First-principles data

* Ba2Sc2Sb2P [I4/mmm], (100) surface, 4.9 Å film: r²SCAN surface formation energy 0.6 J m⁻²
* CdPo [F-43m], (110) surface, 7.1 Å film: DFT-LDA (remark: doubtful: it includes the strain energy of another functional's geometry) surface formation energy 0.3 J m⁻²
* ZrTa2WC4 [I-4m2], (100) surface, 11.2 Å film: GGA-PBEsol surface formation energy 1.6 J m⁻²
* IrAl3 [Cmcm], (001) surface, 16.9 Å film: vdW-DF2 (remark: doubtful: it includes the strain energy of another functional's geometry) surface formation energy 1.3 J m⁻²
* Al4P3As [P3m1], (11-20) surface, 9.7 Å film: HSE surface formation energy 0.8 J m⁻²
* GaAl2N2P [P3m1], (11-20) surface, 8.3 Å film: HISS (remark: doubtful: it includes the strain energy of another functional's geometry) surface formation energy 0.7 J m⁻²
* In2PAs [P4/mmm], (110) surface, 5.6 Å film: HSE (remark: doubtful: it includes the strain energy of another functional's geometry) surface formation energy 0.3 J m⁻²
* Nb4CrSi3 [I4/mcm], (101) surface, 6.6 Å film: PET-OMat-S (machine-learned potential) surface formation energy 2.3 J m⁻²
* NiBiTe [P3m1], (11-20) surface, 12.0 Å film: GGA-PBEsol surface formation energy 0.8 J m⁻²
* CaRhN [P4/mmm], (110) surface, 7.5 Å film: r2SCAN+SOC surface formation energy 0.8 J m⁻²
* Ba2CaB2S6 [C2/m], (100) surface, 14.9 Å film: MS-PBEl (remark: doubtful: it includes the strain energy of another functional's geometry) surface formation energy 0.4 J m⁻²
* ScNi2Zn [P4/mmm], (110) surface, 11.0 Å film: TM (remark: doubtful: it includes the strain energy of another functional's geometry) surface formation energy 1.7 J m⁻²
* BaIrSbO6 [P312], (11-20) surface, 8.0 Å film: GAM (remark: doubtful: it includes the strain energy of another functional's geometry) surface formation energy 0.7 J m⁻²
* imiterite Ag2HgS2, (010) surface, 7.9 Å film: GGA-PBEsol surface formation energy 0.5 J m⁻²
* PtPd4Cu4 [I4/mmm], (001) surface, 7.4 Å film: HSEsol (remark: doubtful: it includes the strain energy of another functional's geometry) surface formation energy 1.7 J m⁻²
* TiPt5 [Cmmm], (100) surface, 9.7 Å film: PET-MAD-S 1.6 (machine-learned potential) surface formation energy 2.4 J m⁻²
* CdZn2Te3 [Imm2], (010) surface, 13.2 Å film: r²SCAN surface formation energy 0.3 J m⁻²
* Ca8PN4 [F-43m], (001) surface, 15.7 Å film: PET-OMat-S (machine-learned potential) surface formation energy 0.3 J m⁻²
* orthorhombic NiGe [Pnma], (010) surface, 6.9 Å film: GGA-PBEsol surface formation energy 1.7 J m⁻²
* Pt2CuAl [I4/mmm], (100) surface, 8.0 Å film: r2SCAN+SOC surface formation energy 2.1 J m⁻²
* BaAgGaGe2 [I-4m2], (100) surface, 9.2 Å film: DFT-LDA surface formation energy 0.9 J m⁻²
* Fr5Br4I [Immm], (100) surface, 5.2 Å film: r²SCAN surface formation energy 0.1 J m⁻²
* Pd8AuIn2 [C2/m], (001) surface, 18.1 Å film: HSE (remark: doubtful: it includes the strain energy of another functional's geometry) surface formation energy 1.4 J m⁻²
* ThNF [R-3m], (10-10) surface, 6.9 Å film: r2SCAN+SOC surface formation energy 1.6 J m⁻²
* La3Au2Si4 [C2/m], (110) surface, 7.9 Å film: GGA-PBEsol surface formation energy 1.2 J m⁻²
* Y3Ge2 [P4/mbm], (100) surface, 7.5 Å film: GGA-PBEsol surface formation energy 1.4 J m⁻²
* Sc2RuNi [Fm-3m], (110) surface, 8.9 Å film: GGA-PBEsol surface formation energy 1.9 J m⁻²
* BaYAg2 [P4/mmm], (110) surface, 8.0 Å film: GGA-PBEsol surface formation energy 0.7 J m⁻²
* Pt8Sn [I4/mmm], (100) surface, 8.4 Å film: r2SCAN+D3(BJ)+SOC (remark: doubtful: it includes the strain energy of another functional's geometry) surface formation energy 2.5 J m⁻²
* Sc6Sn2Si [P-62m], (10-10) surface, 13.3 Å film: DFT-LDA (remark: doubtful: it includes the strain energy of another functional's geometry) surface formation energy 1.5 J m⁻²
* α-Gd2S3, (001) surface, 7.5 Å film: GGA-PBEsol surface formation energy 0.9 J m⁻²
* Cu3BiS4 [Pmn21], (110) surface, 9.9 Å film: r²SCAN surface formation energy 0.3 J m⁻²